HSE06 on r²SCAN geometries gives a Zn atom (bonded to 4 O; 3.51 Å from the defect) at an O vacancy (charge 0; the missing O was bonded to 2 In and 1 Zn; nearest metals In at 1.6 Å, In at 1.9 Å, Zn at 3.4 Å, Zn at 3.4 Å and Zn at 3.5 Å) in amorphous InGaZnO4 of low density (5.53 g/cm³) (remark: such values missed their lab check; a learned potential made the glass) a ⁶⁷Zn quadrupole coupling constant (C_Q) of -12.7 MHz.
LAK on r²SCAN geometries gives a Zn atom (bonded to 4 O; 2.99 Å from the defect) at an O vacancy (charge 0; the missing O was bonded to 2 In and 2 Zn; nearest metals In at 1.8 Å, In at 2.2 Å, Zn at 2.4 Å, Zn at 3.0 Å and Zn at 3.4 Å) in a-InGaZnO (In:Ga:Zn = 1:1:4) (remark: such values missed their lab check; a learned potential made the glass; it may ionize in a larger cell) a ⁶⁷Zn quadrupole coupling constant (C_Q) of -23.1 MHz.
LAK on r²SCAN geometries predicts that a Zn atom (bonded to 5 O; 3.60 Å from the defect) at an O vacancy holding one H (charge +1; as H on metal; the missing O was bonded to 1 In and 3 Zn; nearest metals Zn at 1.9 Å, In at 2.1 Å, Zn at 2.3 Å, Zn at 2.8 Å and Zn at 3.2 Å) in a-In-Zn-O (cation ratio In:Zn = 1:3) (remark: such values missed their lab check; a learned potential made the glass) has a ⁶⁷Zn quadrupole coupling constant (C_Q) of 13.3 MHz.
LAK on r²SCAN geometries gives a Zn atom (bonded to 3 O; to 4 O without the defect; 2.38 Å from the defect) at an O vacancy holding one H (charge +1; as H on metal; the missing O was bonded to 1 Ga and 3 Zn; nearest metals Ga at 1.7 Å, Zn at 2.1 Å, Zn at 2.4 Å, Zn at 2.8 Å and Zn at 3.3 Å) in a-InGaZnO (In:Ga:Zn = 1:3:6) (remark: such values missed their lab check; a learned potential made the glass) a ⁶⁷Zn quadrupole coupling constant (C_Q) of 57.1 MHz.
r²SCAN with semicore states gives a Zn atom (bonded to 4 O at 1.93 to 2.06 Å) (the lower in coupling of 2 such) in amorphous Ga-Zn oxide (Ga:Zn = 1:5) (defect-free, quenched sample 1) (remark: such values missed their lab check; a learned potential made the glass) a ⁶⁷Zn quadrupole coupling constant (C_Q) of -15.7 MHz.
LAK on r²SCAN geometries predicts that a Zn atom (bonded to 4 O at 1.91 to 2.16 Å) in a-In-Zn-O (cation ratio In:Zn = 1:2) (defect-free, quenched sample 1) (remark: such values missed their lab check; a learned potential made the glass) has a ⁶⁷Zn quadrupole coupling constant (C_Q) of -17.5 MHz.